First-principles data

At the r2SCAN+rVV10 level, polar o-Hf0.5Zr0.5O2 with 3.12% of the cations replaced by Ba and 1.56% of the O sites left vacant as compensation ((001) epitaxial film, -1% biaxial strain, alloy modeled by one Zr16Hf15BaO63 SQS) shows a mean Bader charge of Ba of 1.53 e, a mean Bader charge of Hf of 2.72 e, a mean Bader charge of Zr of 2.68 e and a mean Bader charge of O of -1.35 e. According to r2SCAN+rVV10, Ba-doped antipolar orthorhombic Pbca ZrO2 with 3.12% Ba on the cation sites and 1.56% charge-compensating O vacancies on the O sites (epitaxially strained to the (111) plane of the polar phase at -3% biaxial strain, in its own lowest-energy orientation, single Zr31BaO63 SQS) has a mean Bader charge of Ba of 1.53 e, a mean Bader charge of Zr of 2.68 e and a mean Bader charge of O of -1.34 e. According to r2SCAN+rVV10, Ba-substituted m-phase HfO2 (P21/c) with a Ba cation fraction of 3.12% and a compensating O-vacancy fraction of 1.56% (zero stress, one Hf31BaO63 special quasirandom structure (SQS)) has a mean Bader charge of Ba of 1.53 e, a mean Bader charge of Hf of 2.72 e and a mean Bader charge of O of -1.36 e. At the r2SCAN+rVV10 level, tetragonal (P42/nmc) ZrO2 with Ba on 6.25% of the cation sites and compensating vacancies on 3.12% of the O sites (clamped to the polar phase's (001) plane at 0% biaxial strain, in its own lowest orientation, one quasi-random Zr30Ba2O62 cell) (remark: the tetragonal cell is distorted, and is tetragonal only on average) shows a mean Bader charge of Ba of 1.55 e, a mean Bader charge of Zr of 2.68 e and a mean Bader charge of O of -1.35 e. At the r2SCAN+rVV10 level, Ba-doped antipolar orthorhombic Pbca HfO2 with 3.12% Ba on the cation sites and 1.56% charge-compensating O vacancies on the O sites (epitaxially strained to the (111) plane of the polar phase at +3% biaxial strain, in its own lowest-energy orientation, single Hf31BaO63 SQS) shows a mean Bader charge of Ba of 1.55 e, a mean Bader charge of Hf of 2.73 e and a mean Bader charge of O of -1.37 e. At the r2SCAN+rVV10 level, polar o-Hf0.5Zr0.5O2 with 6.25% of the cations replaced by Ba and 3.12% of the O sites left vacant as compensation ((001) epitaxial film, -2% biaxial strain, alloy modeled by one Hf15Zr15Ba2O62 SQS) shows a mean Bader charge of Ba of 1.52 e, a mean Bader charge of Hf of 2.71 e, a mean Bader charge of Zr of 2.67 e and a mean Bader charge of O of -1.35 e. At the r2SCAN+rVV10 level, Ba-substituted m-phase Hf0.5Zr0.5O2 (P21/c) with a Ba cation fraction of 3.12% and a compensating O-vacancy fraction of 1.56% (zero stress, one Zr16Hf15BaO63 special quasirandom structure (SQS)) shows a mean Bader charge of Ba of 1.54 e, a mean Bader charge of Hf of 2.72 e, a mean Bader charge of Zr of 2.68 e and a mean Bader charge of O of -1.35 e. According to r2SCAN+rVV10, Ba-substituted m-phase Hf0.5Zr0.5O2 (P21/c) with a Ba cation fraction of 9.38% and a compensating O-vacancy fraction of 4.69% (zero stress, one Zr15Hf14Ba3O61 special quasirandom structure (SQS)) has a mean Bader charge of Ba of 1.55 e, a mean Bader charge of Hf of 2.71 e, a mean Bader charge of Zr of 2.67 e and a mean Bader charge of O of -1.35 e.